With HSE06+D3(BJ), we obtain for AgBrCl (space group P21/m) (+1% uniaxial strain along [010]) a lowest optical phonon at the zone centre (negative if imaginary) of 28.83 cm⁻¹.
Calculations on Sr$_3$ZnO$_4$ (space group Cmmm) with MACE-MPA-0 (machine-learned potential) (remark: without LO-TO splitting) yield a top optical phonon of 469 cm-1.
With rev-vdW-DF2, we obtain for Ba$_2$SrCaBi$_2$Br$_2$ (space group R3m) an energy of formation of -1.5 eV/atom.
Calculations on Ca2CuO3 (space group Immm) (-3% uniaxial strain along [100], other dimensions held) with mTASK yield a density of states within about 0.2 eV of the Fermi level of 0.105 states/eV per atom.
With LDA, we obtain for Sr2TeBr2 (space group R-3m) a volume of 34 Å³/atom.
Calculations on VNO (space group I4$_1$md) with rev-vdW-DF2 yield an energy of formation of -1.5 eV/atom.
With r²SCAN, we obtain for Pt$_2$Fe$_7$ (space group P-31m) a net moment of 2.3 μB/atom.
Calculations on LuSc$_2$InN$_4$ (space group Pmmm) with PBEsol yield a transverse speed of sound in a polycrystal of 4.144 km/s and an elastic Debye temperature of 596.7 K.